Simulation summary

We ran LAK on r2SCAN geometries on an O atom (bonded to 1 In and 3 Zn; 2.70 Å from the defect) at interstitial H (charge -1; as a hydroxyl; nearest metals Zn at 2.2 Å, Zn at 2.4 Å, Zn at 2.4 Å, Zn at 2.4 Å and Zn at 2.4 Å) in amorphous In-Zn-O with In:Zn = 1:3 (remark: such values missed their lab check; a learned potential made the glass; it may ionize in a larger cell; metals trap two of the electrons, and in HSE06 such forms are almost never as stable as charge +1) and found that its ¹⁷O quadrupole coupling constant (C_Q) is -1.01 MHz.
We ran harmonic transition-state theory on RPBE//rev-vdW-DF2 on the reaction Ir(cod)(Cp)* → Ir(cyclo[CCH2CH2CHCHCH2CH2CH])(Cp)* + H* on Ir(211) (cod: 1,5-cyclooctadiene) and found that its log₁₀ of the forward rate constant kf (s⁻¹) at 200 °C is 9.7, its log₁₀ of the forward rate constant kf (s⁻¹) at 300 °C is 10.2, its log₁₀ of the forward rate constant kf (s⁻¹) at 400 °C is 10.5, its base-10 logarithm of the per-site reverse rate constant in s⁻¹ at 300 °C and unit coverages is -11.2 and its log10 of the reactive sticking probability at 300 °C is -9.1.
When an In atom (bonded to 5 O; 3.52 Å from the defect) at an O vacancy holding one H (charge -1; as H on metal; the missing O was bonded to 4 In; nearest metals In at 2.0 Å, In at 2.1 Å, In at 2.2 Å, In at 2.8 Å and Ga at 3.3 Å) in amorphous In-Ga-O with In:Ga = 1:2 is calculated with r2SCAN meta-GGA (remark: such values missed their lab check, which had only other elements; a learned potential made the glass; metals trap two of the electrons, and in HSE06 such forms are almost never as stable as charge +1), the ¹¹⁵In NQCC (C_Q) is 73 MHz and the EFG tensor asymmetry is 0.78.
When adsorption system of Ge2H6 on hydroxylated Al2O3(0001) (α phase), 15.3 bridging OH nm^-2 (molecular adsorption, coverage 0.73 nm⁻²) is calculated with r2SCAN+rVV10, the sum of the net atomic Bader charges over the adsorbate is 0.02 e and the vacuum level shift upon adsorption is 0.08 eV.
We ran LAK on interstitial H in a stack of orthorhombic Hf0.5Zr0.5O2 between TiN(111) electrodes with 5.6 more O per nm² (8.1 Å from the electrode's outer plane at interface 1, in the orthorhombic Hf0.5Zr0.5O2, 6.3×10¹³ per cm²) (remark: one site in one model; the oxide holds a little charge at the Fermi level) and found that its charge state of the defect when the electrode sets the Fermi level is -1 e.
When a C atom (in C2H8NSi; bonded to 3 H and N; one of 2 alike) of reacted SiH3(NMe2) (split into C2H8NSi (on Mo and O) and H (on Mo)) on Mo(110) surface with a 1/2 ML (2×1) oxygen overlayer in threefold sites (adsorption density 0.89 nm⁻²) is calculated with RPBE ΔSCF on r2SCAN+rVV10 geometries (remark: not checked against measurements; other products may be lower), the core-level C 1s binding-energy shift (relative to C bonded to 3 H and N in gaseous SiH3(NMe2), after adding the adsorbate-free surface's work function) is -0.78 eV.
When the reaction HCl(g) → Cl(surface) + 1/2 H2(g) on Cl-covered Ge(100) at 3.1 Cl atoms/nm², starting from the clean p(2×2) buckled-dimer surface (1.28 nm² supercell) is calculated with rev-vdW-DF2//r2SCAN+rVV10 (remark: r2SCAN+rVV10 missed its lab check on metals), the coverage-averaged reaction energy, 0 → this coverage is -1.14 eV.
We ran rev-vdW-DF2 on r2SCAN+rVV10 geometries on one Cl2 molecule in compacted amorphous SiO2 (bottleneck of one cell, ring = 10 Si + 10 O, d(bottleneck center–nearest atom) = 2.14 Å in the unperturbed host, guest–host d_min = 2.39 Å for Cl···O) (remark: not checked against measurements; the glass is a bond-switching model; for the intact gas, which may also react with the glass) and found that its permeation barrier (highest point on the lowest-barrier path through the glass, relative to the free gas) is 3.05 eV and its migration energy Em (deepest site to the peak of the lowest-barrier path across the glass) is 2.99 eV.